Simulation summary

Compound; Symmetry; Case; Theory; Remark; Formation energy [eV]
Sb2Te3; R-3m; neutral H interstitial, 35-atom cell, Sb-rich; r2SCAN+D3(BJ); doubtful: it includes the strain energy of another functional's geometry; 1.20
ordered YSc1.5In0.5N3; Cm; neutral Y on the Sc site (YSc) (site 3 of 3), 24-atom supercell, elemental reference states; PBEsol; -; 0.35
HfSSe; P-6m2; neutral Hf vacancy (VHf) (next to 6 Se), 24-atom supercell, elemental reference states; PET-MAD-S 1.6 (machine-learned potential); doubtful: it includes the strain energy of another functional's geometry; 5.14
PbZnSeTe; R3m; neutral Se vacancy (VSe), 28-atom supercell, elemental reference states; PBE+D3(BJ); -; 1.65
GeSi2O6; C2; neutral O vacancy (site 1 of 3), 36-atom cell, from the pure elements; PBE; doubtful: it includes the strain energy of another functional's geometry; 3.79
IrCu7; P4/mmm; neutral Cu vacancy (VCu) (site 2 of 4), supercell size: 32 atoms, chemical potential limit: Cu-rich; PBEsol; -; 1.75
zabuyelite (Li2CO3); C2/c; neutral O vacancy (3-fold site), 36-atom cell, from the pure elements; MACE-MPA-0 (machine-learned potential); -; 5.12
LiPbOI; C2/m; neutral I vacancy, 24-atom cell, from the pure elements; PBE; -; 2.93
MgBC; P-6m2; neutral B vacancy (VB), 36-atom supercell, elemental reference states; PET-OMat-S (machine-learned potential); -; 1.62
Sr2Co2O5; P4/mmm; neutral O vacancy (VO) (next to 2 Co), 36-atom supercell, elemental reference states; SCAN; doubtful: it includes the strain energy of another functional's geometry; 2.77
InGaAl2O6; R3; neutral Al-on-In antisite, 40-atom cell, from the pure elements; PET-OMat-S+D3(BJ) (machine-learned potential); -; -3.44
NbSSe; P-6m2; neutral S on the Se site (SSe), 24-atom supercell, elemental reference states; PET-MAD-S 1.6 (machine-learned potential); doubtful: it includes the strain energy of another functional's geometry; -0.49
rhombohedral bismuth ferrite; -; neutral Bi on the Fe site (BiFe), 30-atom supercell, elemental reference states; r2SCAN; -; 3.27
CdZn2STe2; Cm; neutral Te vacancy (next to 2 Cd and 2 Zn), 36-atom cell, from the pure elements; LDA; doubtful: it includes the strain energy of another functional's geometry; 2.62
NaHS; P21/m; neutral Na vacancy, 36-atom cell, from the pure elements; WC; doubtful: it includes the strain energy of another functional's geometry; 3.28
ordered Hf0.8Ti0.2N; R-3m; neutral N vacancy (VN) (site 2 of 3), 30-atom supercell, elemental reference states; revPBE; doubtful: it includes the strain energy of another functional's geometry; 3.28
InAlAsSb; P3m1; neutral Sb-on-As antisite (next to 4 In), 36-atom cell, from the pure elements; r2SCAN; -; 0.44
Mg2Sc; P63/mmc; neutral Sc vacancy (VSc), supercell size: 24 atoms, chemical potential limit: Mg-rich; r2SCAN; -; 1.88
ordered Ge0.5SiSn0.5C; P3m1; neutral Si on the Sn site (SiSn), 24-atom supercell, elemental reference states; PBEsol; -; -1.10
Cu2HgSnS4; I-42m; neutral S-on-Sn antisite, 32-atom cell, from the pure elements; SCAN; doubtful: it includes the strain energy of another functional's geometry; 3.14
tetragonal silver gallium sulfide; -; neutral Ag vacancy (VAg), 32-atom supercell, elemental reference states; PBE; doubtful: it includes the strain energy of another functional's geometry; 0.73
ordered WSe0.25Te1.75; Pm; neutral Te on the W site (TeW) (site 2 of 4), 24-atom supercell, elemental reference states; rVV10; -; 2.60
tungsten (W); -; neutral W self-interstitial (W_i), 32-atom supercell, elemental reference states; PBE; doubtful: it includes the strain energy of another functional's geometry; 13.84
ordered ZrS1.5Te0.5; P3m1; neutral Te vacancy (VTe), 24-atom supercell, elemental reference states; optB88-vdW; doubtful: it includes the strain energy of another functional's geometry; 2.47
ordered MoS1.5Se0.5; P3m1; neutral S self-interstitial (S_i), 24-atom supercell, elemental reference states; LDA; doubtful: it includes the strain energy of another functional's geometry; 2.18
HfTaSe4; P-3m1; neutral Hf-on-Ta antisite, 24-atom cell, from the pure elements; rev-vdW-DF2; doubtful; -1.66
MoSSe; P-6m2; neutral Se vacancy (VSe), 24-atom supercell, elemental reference states; PET-MAD-S 1.6+D3(BJ) (machine-learned potential); -; 2.82
HfZr2N3; P2/m; neutral Hf vacancy (VHf), 24-atom supercell, elemental reference states; PBE; -; 2.46
Cd6ZnS7; R3; neutral S vacancy (VS) (site 3 of 3), 28-atom supercell, elemental reference states; r2SCAN+rVV10; doubtful: it includes the strain energy of another functional's geometry; 2.96
In5P4As; Cm; neutral As-on-In antisite (site 2 of 5), 30-atom cell, from the pure elements; PBE+D3; doubtful: it includes the strain energy of another functional's geometry; 1.76
Co3S4; I41/amd; neutral Co vacancy (4-fold site), 28-atom cell, Co-rich; PBEsol; -; 1.59
InAl2P3; Imm2; neutral Al on the P site (AlP) (next to 2 Al and 2 In), 30-atom supercell, elemental reference states; MACE-MPA-0 (machine-learned potential); -; 2.59